r²SCAN run on Al1 Nb1 Rh2, thin film exposing the (110) face, about 8 Å thick finished: density of states N(E) averaged over approximately EF ± 0.2 eV = 0.807 states/eV per atom
vdW-DF-C09 run on Cr1 Mo8(110) (I4/mmm, No. 139), 13.1 Å film finished: density of states N(E) averaged over approximately EF ± 0.2 eV = 0.793 states/eV per atom
r²SCAN run on B2 Mn2 Y1(100) (I4/mmm, No. 139), 6.9 Å film finished: density of states N(E) averaged over approximately EF ± 0.2 eV = 0.644 states/eV per atom, electron spin polarization in an energy window around EF = -37.50 %, max. atomic spin moment ms = 3.373 Bohr magnetons
HSE06 run on In1 Ni1 Y2(110) (P4/mmm, No. 123), 4.8 Å film finished: density of states N(E) averaged over approximately EF ± 0.2 eV = 0.615 states/eV per atom
HSE06 run on TaNi2Ga (Fm-3m), (110) surface, 8.4 Å film finished: density of states N(E) averaged over approximately EF ± 0.2 eV = 0.375 states/eV per atom
HSE06 run on P1 Sc1 Ti1 (P4/nmm, No. 129) finished: density of states N(E) averaged over approximately EF ± 0.2 eV = 0.662 states/eV per atom
PBEsol run on Ba1 La1 Te2 (R-3m, No. 166) finished: density of states N(E) averaged over approximately EF ± 0.2 eV = 0.503 states/eV per atom, average Fermi velocity = 5.051 10⁵ m/s
r²SCAN run on C1 Mo1 Nb1 Ru1 (P-6m2, No. 187) finished: density of states N(E) averaged over approximately EF ± 0.2 eV = 0.580 states/eV per atom